Calculated properties

Q: What does DFT (r2SCAN) give for the (101) surface of SrCu2GeSi [I4mm] (ending in Cu over Ge)?
A: The work function φ is 4.85 eV.

Task: estimate the DFT (r2SCAN) result for the (0001) surface of NiAs-type CoSe [P63/mmc] (ending in half a plane of Se over Co).
Answer: work function φ 5.26 eV

Q: What does DFT (r2SCAN) give for the (100) surface of HfVP [Pnma] (ending in P over V)?
A: The work function φ is 4.60 eV.

Task: estimate the DFT (r2SCAN) result for a (1 0 1)-oriented GdCoC surface [P4₂/mmc] (top layer half a layer of Co, then Gd).
Answer: work function φ 2.90 eV

Task: estimate the DFT (r2SCAN) result for a (0 0 1)-oriented U₂W₃Si₄ surface [P2₁/c] (top layer U, then 2 Si).
Answer: work function φ 3.26 eV

Task: estimate the DFT (r2SCAN) result for a (1 1 0)-oriented Remeika phase La₃Ru₄Sn₁₃ surface (top layer 2 Sn, then La).
Answer: work function φ 3.73 eV

Q: What does DFT (r2SCAN) give for a (0 0 1)-oriented LaFe₂AsN surface [Cmcm] (top layer Fe, then N)?
A: The work function φ is 4.18 eV.

Task: estimate the DFT (r2SCAN) result for a (1 1 1)-oriented RuIn₃ surface [P4₂/mnm] (top layer In, then 2 In).
Answer: work function φ 4.31 eV